Computed values

| formula | space group | system | functional | remark | result | experiment |
|---|---|---|---|---|---|---|
| lithia (Li2O) | P4_2/mnm, No. 136 | +0.75% uniaxial strain along [100] | HSE12s | - | theoretical band gap 5.49 eV | unstrained Li2O (Fm-3m): band gap = 8.0 eV (single crystal) |
| bismuth triselenide (Bi2Se3) | P2_1/m, No. 11 | -4.5% biaxial strain in the (100) plane, other dimensions held | HSE06 | - | theoretical direct band gap 1.378 eV; energy relative to the unstrained structure 32.55 meV per atom; average of the two in-plane principal stresses (tension taken as positive) -3.909 GPa | unstrained Bi2Se3 (tetradymite, R-3m): band gap = 0.27 eV (298 K) |
| wurtzite cadmium(II) selenide | - | +2% biaxial strain in the (10-10) plane, other dimensions held | HSE06 | - | theoretical band gap 1.41 eV | unstrained CdSe (P63mc): band gap = 1.8 eV (0 K) |
| tetragonal PbTiO3 | P4mm | +2% biaxial strain in the (110) plane, other dimensions held | LDA | doubtful: it relaxed to a cell whose proportions differ from the given one's by over 8% | energy relative to the unstrained structure 7.702 meV per atom; average of the two in-plane principal stresses (tension taken as positive) 4.978 GPa | - |
| CePPd | P6_3/mmc, No. 194 | - | PBEsol | - | formation energy -1.20 eV atom⁻¹ | - |
| Cs2AlVTe4 | C2 | - | LDA | doubtful: it includes the strain energy of another functional's geometry | formation energy -0.59 eV atom⁻¹ | - |
| Ta2ZrAsP2 | Amm2 | - | r²SCAN | - | electrical resistivity at 300 K 66.0 μΩ-cm | - |
| GeLuZr | P4/nmm, No. 129 | - | PBEsol | without LO-TO splitting | highest phonon wavenumber at q = 0 (without LO–TO splitting) 249 cm-1 | - |
| Co2TaAl3 | Cmmm | - | r²SCAN | - | cell volume per atom 13.4 Å3/atom | - |
| LaMoN3 | Cmcm, No. 63 | - | HSE06 | - | theoretical direct band gap 1.960 eV | - |
| As4S8Si | F-43m, No. 216 | at 2 GPa | r²SCAN | without LO-TO splitting | highest phonon wavenumber at q = 0 (without LO–TO splitting) 487 cm-1 | - |
| Ba2C3 | Pnnm, No. 58 | - | r²SCAN | - | conduction-band effective mass 0.86 m_e | - |
| HfV2S4 | Imma | - | r²SCAN | - | maximum local spin moment 2.338 μ_B | - |
| C2NbTi | R3m, No. 160 | - | SevenNet-0 (machine-learned potential) | - | lowest optical phonon frequency at Γ (imaginary shown as negative) 153.0 cm-1 | - |
| BrI3OTlW | Cm, No. 8 | - | HSE06 | - | theoretical band gap 0.00 eV | - |
| Zr2CoNi | P21/m | +0.5% biaxial strain in the (001) plane | optB88-vdW | - | DOS near EF (about ±0.2 eV) 0.842 states/eV per atom | - |